Computed values

At the rSCAN level, a sheet of Pt3SeS5 (remark: doubtful) shows an IP of 6.71 eV.
According to DFT (PBEsol), Ag2AuIrLu4 in R-3m has a mean atomic volume of 20.2 A^3/atom.